formula & space group & theory & remark & BaS–SrS mixing energy (P63/mmc endmembers as reference) [meV atom⁻¹] \\
\hline
Ba3Sr5S8 & Amm2 & rSCAN & doubtful: it includes the strain energy of another functional's geometry & 23.84 \\